Simulation summary

According to r2SCAN, a Zn atom (bonded to 4 O; 2.95 Å from the defect) at interstitial H (charge -1; as H on metal; nearest metals Zn at 1.6 Å, Zn at 1.8 Å, Zn at 3.0 Å, Zn at 3.6 Å and Ga at 3.7 Å) in a-InGaZnO (In:Ga:Zn = 3:1:2) (remark: such values missed their lab check; a learned potential made the glass; usually not the lowest form at this charge; includes a lasting rearrangement of the glass) has an electric quadrupole interaction constant C_Q(⁶⁷Zn) of -26.8 MHz and a quadrupolar asymmetry parameter ηQ of 0.56. According to DD-r2SCAN, the V_O–H_i complex in monoclinic HfO2 (on the O site with 3 Hf neighbours at a mean 2.08 Å, net spin 1 μB at charge +2 and 0 μB at charge +1, in a metastable form at charge +1) (remark: one charge is never the lowest (negative U); the pair isn't bound at some charges; the host also self-traps holes; such values missed their lab check) has a vertical emission energy for radiative capture of a hole by the defect in charge state +1 of 3.41 eV and a vertical optical ionization energy, hole to the valence band, initial charge state +2 of 5.53 eV. According to r2SCAN, an O atom (bonded to 2 In and 2 Zn; 3.18 Å from the defect) at interstitial H (charge +1; as a hydroxyl; nearest metals Zn at 2.2 Å, Zn at 2.4 Å, Zn at 2.5 Å, Zn at 2.6 Å and Zn at 3.0 Å) in amorphous In-Zn oxide (In:Zn = 1:5) (remark: not checked against measurements; a learned potential made the glass; includes a lasting rearrangement of the glass; without the cell's charged background, about 0.2 eV higher per unit of positive charge; with the core hole its sign may differ) has an initial-state O 1s core-level binding energy shift relative to the O average in the defect-free film of -0.15 eV and a ΔEB(O 1s, initial state) with respect to the same site in the defect-free cell of 0.21 eV. At the r2SCAN+rVV10 level, the short-circuited RuO2(100)/Pca2_1-Hf0.5Zr0.5O2(001)/RuO2(100) heterostructure with each electrode terminated by its O plane (8 cation planes thick, ordered alloy, rutile RuO2 strained to fit the film, abrupt single-domain model, polarization counted from cubic fluorite, with 1/2 H added for each outermost cation at its top interface, polarized away from the top interface, at the interface that the polarization points away from) (remark: not checked against measurements; the film reconstructed here) shows a film–electrode spacing, measured from the outermost cations to the first electrode plane of 1.66 Å, a buckling of the first electrode layer of 0.36 Å, a Bader charge per unit area of the electrode half nearer the interface of -2.02 e/nm², an avg. Bader charge, outermost film H of 0.67 e, an avg. Bader charge, outermost film O of -1.21 e and a largest outward offset of the film's H from its terminal cation layer of 1.53 Å. At the HSE06 on r2SCAN geometries level, Sb substituting for Al at the Al core of a 90° Shockley partial in AlSb [F-43m, No. 216] (Burgers vector 1/6⟨112⟩, line along ⟨110⟩, glide plane (111), core structure: glide set, with the double-period reconstruction, one defect per 17.5 Å of line) (remark: the same calculation in r2SCAN missed its lab check in Si; includes the potential of a charged line, which depends on the cell) shows a binding energy to the dislocation (positive = attractive) at a Fermi level 0.37 eV above the VBM of 1.72 eV and a binding energy to the dislocation (positive = attractive) at a Fermi level 1.15 eV above the VBM of 1.13 eV. According to harmonic transition-state theory on optB88-vdW//rev-vdW-DF2, the reaction OH* → H* + O* on Ni-terminated δ-Ni2Si(100) (axes b < a < c) precovered with 13.4 Si per nm² (1.05 nm² cell) (remark: the same calculation in rev-vdW-DF2 missed its lab check on clean surfaces' barriers; the surface itself rearranges; the barrier may be too high, as the path starts above the reactants' lowest state) has a log10 k_fwd (s⁻¹) at 200 °C of 3.6, a log10 k_fwd (s⁻¹) at 300 °C of 5.1, a log10 k_fwd (s⁻¹) at 400 °C of 6.2 and a log10 kb (s⁻¹ per site, unit coverages) at 300 °C of -2.2. According to r2SCAN+rVV10, HfO2 + 12.5 at.% Ce (cation basis), orthorhombic Pbca, antipolar (clamped to the polar phase's (111) plane at 0% biaxial strain, in its own lowest orientation, one quasi-random Hf28Ce4O64 cell) has an ECN of Ce of 6.8, an average bond length lav of Ce of 2.268 Å, an ECN of Hf of 6.8, an average bond length lav of Hf of 2.141 Å, an ECN of O of 3.4 and an average bond length lav of O of 2.151 Å. According to r2SCAN, the 13 non-hydroxyl O atoms (those within 4 Å of the defect) at interstitial H (charge +1; as a hydroxyl; nearest metals In at 2.6 Å, In at 2.6 Å, In at 2.7 Å, In at 2.7 Å and In at 2.8 Å) in a-InGaZnO (In:Ga:Zn = 5:1:3) (remark: not checked against measurements; a learned potential made the glass; without the cell's charged background, about 0.2 eV higher per unit of positive charge) has an initial-state ⟨EB(defect) − EB(no defect)⟩ for the O 1s level of the same atoms of 0.11 eV. At the r2SCAN+rVV10 + SOC level, an adatom of H on free-standing monolayer BiOCl (remark: the same atoms are lower as another defect; such values missed their lab check) shows a trap level Et − Ev (0/1-) of 1.38 eV, a trap depth Ec − Et (0/1-) of 1.47 eV and a position of the 0/-1 defect transition level relative to E_vac of -6.36 eV. At the HSE06 level, Zn on Ga's site with added H near the interface of Al2O3 on cation-terminated In0.5Ga0.5As(001) (3.4 Å into the In0.5Ga0.5As from interface 1, the upper cation-terminated (001) face of In0.5Ga0.5As against Al2O3) (remark: one site in one model) shows a total spin magnetisation in charge state 0 of 0.00 μB. At the HSE06 level, an O vacancy with added Cl near the interface of nitrided SiO2 on the polar faces of 4H-SiC (0.9 Å into the amorphous SiO2 from interface 1, the Si face, (0001), of 4H-SiC against nitrided SiO2) (remark: one site in one model) shows a total spin magnetisation in charge state -1 of 0.00 μB, a shortest bond distance from the Cl atom, to a neighbouring Si, charge state -1 of 2.045 Å and a q_IAO(Cl), charge state -1 of -0.26 e. At the LC-ωPBE-D3(BJ)/SMD//B3LYP-D4 level, the aqueous cleavage of the Si-O bond of Si-OH at a corner of the cube Si8O12, whose other corners bear H (a cluster model of SiO2) by H3PO4 (3 further explicit waters, etchant at 1 mol/L, associative path) (remark: this method missed its lab check; a structure keeps a stray imaginary mode; the vibrations don't confirm a saddle) shows a ΔG‡ of TS2 (3 H transfers) measured from the separated reactants at 25 °C of 72.6 kJ/mol.